{"formula": "tetragonal Pb4ZnBeSi4O14", "sg": "No. 81", "xc": "r2SCAN meta-GGA", "rigidity modulus [GPa]": 43, "elastic modulus [GPa]": 112}
{"formula": "trigonal Cr18Si5O33(CH3)5(BO3)", "sg": "No. 143", "xc": "r2SCAN+U+rVV10", "atomic volume [Å³/atom]": 11}
{"formula": "Cs2Ba3Ag18", "sg": "R-3m", "xc": "r2SCAN+rVV10", "mean specific surface energy of the Wulff polyhedron [J/m²]": 0.24, "Wulff area fraction of the main facet family [%]": 77, "flatness of the minimum-surface-energy crystal shape": 6.01, "elongation ratio of the Wulff shape": 1, "sphericity (Wulff construction)": 0.56, "formation energy of a 5-nanometer particle [eV/atom]": 0.007}
{"formula": "monoclinic CsYSc4Zr2N8", "sg": "No. 11", "xc": "r2SCAN meta-GGA", "enthalpy of formation [eV/atom]": -1.8}
{"formula": "tetragonal Ca2Hf2ZrC3O2", "sg": "No. 139", "xc": "r2SCAN meta-GGA", "bulk modulus [GPa]": 174}
{"formula": "orthorhombic yttrium zirconium aluminum silicide Y5ZrAl3Si6", "sg": "No. 44", "xc": "r2SCAN meta-GGA", "rigidity modulus [GPa]": 69, "elastic modulus [GPa]": 169}
{"formula": "cubic Hf-Ni-Ag compound HfNi4Ag", "sg": "No. 216", "xc": "r2SCAN meta-GGA", "rigidity modulus [GPa]": 94, "elastic modulus [GPa]": 244}
{"formula": "Hg2Al4GeSiAs8", "sg": "C2", "xc": "G0W0 with spin-orbit coupling", "calculated band-gap energy [eV]": 1.6}
{"formula": "cubic Y-Mg compound Y5Mg24", "sg": "No. 217", "case": "interstitial H atom (H_i)", "xc": "r2SCAN meta-GGA", "remark": "in a cell of 29 atoms", "interstitial hydrogen binding energy [eV]": 0.55, "relaxation volume of one H interstitial [Å3]": 1.3}
{"formula": "SmCoGe2", "sg": "Cmcm", "xc": "r2SCAN meta-GGA", "enthalpy of formation [eV/atom]": -0.6}
{"formula": "rhombohedral PbCuZn7Co15S32", "sg": "No. 160", "xc": "HSE06 hybrid DFT", "calculated band-gap energy [eV]": 1.1}
{"formula": "LaOsO3", "sg": "Pnma", "case": "(001) surface", "xc": "r2SCAN meta-GGA", "surface energy σ [J/m²]": 1.0}